First-principles data

MoHfS4, sheet, on the lattice of MoReS4 / DFT (PBE) / work function 6.01 eV
HfZrSn₂Te₈, nanosheet, -0.75% in-plane biaxial strain / DFT (PBEsol) / work function 4.95 eV
TiSeTe, nanosheet, in the unit cell of HfSeTe / DFT (PBEsol) (remark: doubtful) / work function 5.01 eV
VSn₃S₈, nanosheet, +0.75% in-plane biaxial strain / RPBE (remark: doubtful: the cells may be in different spin or electronic states, so their differences needn't come from the stated change) / work function 6.16 eV
TaWS₄, nanosheet, +3% in-plane biaxial strain / DFT (PBE) / work function 5.91 eV
WNbTe4, sheet / rev-vdW-DF2 / work function 5.08 eV
MoReS₄, nanosheet, +2% in-plane biaxial strain / PBE+SOC / work function 4.45 eV
HfMo₂Se₅Te, nanosheet / rev-vdW-DF2 / work function 5.11 eV
ZrVP₂Cl₂, nanosheet, in the unit cell of ZrVAs₂Cl₂ / AM05 (remark: doubtful) / work function 4.88 eV
WSeO₆, nanosheet / WC (remark: doubtful) / work function 8.90 eV
TiSnSe4, sheet, on the lattice of HfSnSe4 / WC / work function 5.99 eV
HgGeSe₃, nanosheet / DFT (PBEsol) (remark: doubtful) / work function 5.87 eV